DFT-r2SCAN run on hexagonal Ag₃Sn (P6₃/mmc), +1.6% biaxial strain in the (10-10) plane, other dimensions held (remark: doubtful) finished: D(E) averaged from about 0.2 eV below to about 0.2 eV above E_F = 0.270 states/eV per atom
DFT-r2SCAN run on Al5N2PAs2 (Imm2) finished: D(E) averaged from about 0.2 eV below to about 0.2 eV above E_F = 0.021 states/eV per atom